CW2 (P-31m, #162), diffusion of interstitial Mn / PBEsol on r²SCAN geometries / magnetic moment of Mn at the transition state 0.57 μB
Ir (Fm-3m, #225), manganese impurity atom on the (111) facet, surface: vicinal (332) (unreconstructed), step: B (close-packed, triangular microfacet), terrace width: 12.5 Å, coverage: 1 Mn/8.1 Å of step, configuration: step-attached adatom / RPBE on rescaled PBEsol geometries / magnetic moment on the Mn atom 3.8 μB